Computed values

r²SCAN predicts that In10N2As5PSb2 in Pm (remark: doubtful: it includes the strain energy of another functional's geometry) has a ΔH_mix relative to In5NAs3Sb (R3m) and In5NP3Sb (R3m) of 1.609 meV atom⁻¹.